DFT results

Within DFT (r2SCAN), Cl migration by the interstitial mechanism in IrO2 (space group P42/mnm) (at rest Cl takes a site of O and pushes that atom out, at the highest saddle for diffusion along [001], Cl next to 6 O and 6 Ir) is found to have a Bader charge of Cl of -0.14 e and a Bader volume of Cl of 13.1 Å³.
A Cl atom (in C2H3Cl2HfO2; bonded to Hf; one of 2 alike) of the adsorbed product of the step O-HfCl3* + AcOH → O-HfCl2(OAc)* + HCl (earlier: HfCl4 binds at O-H and loses Cl as HCl) on (101)-oriented α-cristobalite SiO2 with a single-silanol surface concentration of 4.9 × 10¹⁴ cm⁻² (adsorbed at a surface density of 0.61 × 10¹⁴ per cm²) was studied in r2SCAN on r2SCAN+rVV10 geometries (remark: the product may have lower forms), where its Bader charge of Cl (ground state) equals -0.60 e, its Bader charge of Cl (with the core hole, counting its charge) equals 0.12 e, its adsorbate's gain of Bader electrons with the core hole (which overstates the charge transfer) equals 0.14 and its range of the initial-state Cl 2p3/2 shifts over the like atoms (highest less lowest) equals 0.22 eV.
Within r2SCAN on r2SCAN+rVV10 geometries, a Cl atom (bonded to Al; accepting an H bond from O; one of 3 alike) of intact adsorbed AlCl3 on (001)-oriented anatase TiO2 after surface hydroxylation (4.7 × 10¹⁴ terminal OH groups/cm²) (adsorbed at a surface density of 0.78 × 10¹⁴ per cm²) (remark: the real surface's full reconstruction is left out) is found to have a Bader charge of Cl (ground state) of -0.79 e, a Bader charge of Cl (with the core hole, counting its charge) of 0.03 e, an adsorbate's gain of Bader electrons with the core hole (which overstates the charge transfer) of 0.10 and a range of the initial-state Cl 2p3/2 shifts over the like atoms (highest less lowest) of 0.11 eV.
A Cl atom (in Cl3Ti; bonded to Ti, and to 2 Zr of the surface) of the adsorbed product of the step TiCl3* → TiCl2* + Cl* (earlier: TiCl4 dissociates at its bond to Cl) on clean m-ZrO2(-111) (adsorbed at a surface density of 0.75 × 10¹⁴ per cm²) was studied in r2SCAN on r2SCAN+rVV10 geometries (remark: the product may have lower forms), where its Bader charge of Cl (ground state) equals -0.73 e, its Bader charge of Cl (with the core hole, counting its charge) equals -0.01 e and its adsorbate's gain of Bader electrons with the core hole (which overstates the charge transfer) equals 0.20.
Within r2SCAN on r2SCAN+rVV10 geometries, a Cl atom (in ClH2Si; bonded to Si) of the adsorbed product of the step O-H* + SiH2Cl2 → O-SiH2Cl* + HCl on wurtzite ZnO(10-10) hydroxylated to 3.0 terminal and 3.0 bridging OH plus 3.0 adsorbed H2O per nm² (adsorbed at a surface density of 0.75 × 10¹⁴ per cm²) (remark: the product may have lower forms) is found to have a Bader charge of Cl (ground state) of -0.77 e, a Bader charge of Cl (with the core hole, counting its charge) of 0.01 e and an adsorbate's gain of Bader electrons with the core hole (which overstates the charge transfer) of 0.14.
A Cl atom (bonded to 2 Ga of the surface) of the adsorbed product of the step TiCl4 → TiCl3* + Cl* on bare β-Ga2O3 (010) surface (adsorbed at a surface density of 0.73 × 10¹⁴ per cm²) was studied in r2SCAN on r2SCAN+rVV10 geometries (remark: the surface is metastable, as it has a lower form; the product may have lower forms), where its Bader charge of Cl (ground state) equals -0.55 e, its Bader charge of Cl (with the core hole, counting its charge) equals 0.09 e and its adsorbate's gain of Bader electrons with the core hole (which overstates the charge transfer) equals 0.31.
Within r2SCAN on r2SCAN+rVV10 geometries, a Cl atom (bonded to Si) of intact adsorbed SiCl3 on clean (111) surface of copper (adsorbed at a surface density of 1.14 × 10¹⁴ per cm²) is found to have a Bader charge of Cl (ground state) of -0.74 e, a Bader charge of Cl (with the core hole, counting its charge) of -0.06 e and an adsorbate's gain of Bader electrons with the core hole (which overstates the charge transfer) of 0.61.
A Cl atom (in Cl3Si; bonded to Si, and to Al of the surface; one of 2 alike) of the adsorbed product of the step SiCl3* → SiCl2* + Cl* (earlier: Si2Cl6 dissociates at its bond to SiCl3; SiCl3 = trichlorosilyl) on clean (0001) face of Al2O3 in the alpha phase (adsorbed at a surface density of 0.73 × 10¹⁴ per cm²) was studied in r2SCAN on r2SCAN+rVV10 geometries (remark: the product may have lower forms), where its Bader charge of Cl (ground state) equals -0.75 e, its Bader charge of Cl (with the core hole, counting its charge) equals -0.02 e, its adsorbate's gain of Bader electrons with the core hole (which overstates the charge transfer) equals 0.14 and its range of the initial-state Cl 2p3/2 shifts over the like atoms (highest less lowest) equals 0.16 eV.